crystal & functional & RA product [fΩ m²] \\
\hline
Σ9(221) iridium grain boundary containing an interstitial silicon impurity at position 1 & LDA (SIESTA, on a learned potential's structure, single-ζ) & 0.6804 \\
(11-24) grain boundary in ruthenium doped interstitially with carbon at position 1 & LDA (CP2K, unrelaxed, minimal basis) & 0.4481 \\
(10-14) ruthenium grain boundary with the atom at its small-volume site removed & r2SCAN (our DFT code, on a learned potential's structure) & 0.6129 \\
Σ19(331) boundary in copper with sulfur replacing the host atom at the tight site & LDA (SIESTA, on a learned potential's structure, single-ζ) & 1.016 \\
Mo Σ11(113) GB + C (interstitial, site 2) & LDA (CP2K, unrelaxed, minimal basis) & 0.5369 \\
S-decorated Σ3(111) GB in Mo (interstitial position 1) & r2SCAN (CP2K, on a learned potential's structure) & 1.024 \\
(10-12) grain boundary in ruthenium where C occupies void 2 and O replaces the host atom at the compressed site & r2SCAN (our DFT code, on a learned potential's structure) & 0.6496 \\
a Σ13(510) grain boundary in Cu & LDA (SIESTA, unrelaxed, minimal basis) & 0.05878 \\
Ir Σ19(331) GB with S_i at site 1 & LDA (SIESTA, on a learned potential's structure, single-ζ) & 0.8667 \\
Σ19(331) boundary in copper with silicon replacing the host atom at the tight site & r2SCAN (CP2K, on a learned potential's structure) & 0.4757 \\
Rh Σ3(111) with substitutional F at one expanded and one compressed GB site in a cell of 3 times the boundary area & LDA (CP2K, unrelaxed, minimal basis) & 0.5386 \\
(10-13) GB in Ru (form II) with S_Ru (loose site) + S_Ru (tight site) & r2SCAN (CP2K, on a learned potential's structure) & 0.712 \\